Simulation summary

Task: estimate the PET-MAD-S 1.6 (machine-learned potential) result for cubic V3PtN (space group No. 221).
Answer: Hill-averaged shear modulus GH 65.11 GPa, Hill-averaged Young's modulus 178.2 GPa, elastic stiffness c11 368.0 GPa, elastic stiffness c12 154.7 GPa, elastic stiffness c44 46.26 GPa and Poisson's ratio (Voigt–Reuss–Hill average) 0.368

Task: estimate the PET-MAD-S 1.6 (machine-learned potential) result for monoclinic La3YTe4F4 (space group No. 10).
Answer: volume 27.3 A^3/atom

Task: estimate the PET-OMAD-S (machine-learned potential) result for AlTe (space group Fm-3m) (+1.5% uniaxial strain along [001], other dimensions held) (remark: without LO-TO splitting).
Answer: highest-frequency Γ mode without LO–TO splitting 165 cm⁻¹

Q: What does HSE06 hybrid DFT give for tetragonal ruthenium(IV) sulfide (space group No. 136)?
A: The theoretical band gap is 0.00 eV.
Experiment gives RuS2 (pyrite, Pa-3) a band gap of 1.3 eV (indirect, approximate, optical absorption).